Calculated properties

Crystal  Symmetry  Case  Theory  Remark  ⁶⁷Zn principal hyperfine coupling constant (smallest in magnitude) [MHz]  ⁶⁷Zn principal hyperfine coupling constant (intermediate in magnitude) [MHz]  ⁶⁷Zn principal hyperfine coupling constant (largest in magnitude) [MHz]
InGaZnO4  P2/m  Ga on Zn's site next to a vacancy of Zn, Ga and Zn ordered in rows, charge 0, spin 1/2, about Cs symmetry, nucleus: Zn with 4 O at 1.96 to 2.02 Å, 4.38 Å from the atom with the most spin  DFT-HSE06  this charge is never the stable one; the isotropic part lacks core polarization  -1.47  -2.15  -2.69
wurtzite zinc oxide  P6_3mc  nitrogen substitutional on oxygen, charge +2, spin 1/2, about Cs symmetry, nucleus: Zn with 4 O at 1.92 to 2.00 Å, 2.68 Å from the atom with the most spin  DFT-HSE06  this charge is never the stable one; the isotropic part lacks core polarization  -4.82  -5.12  -6.27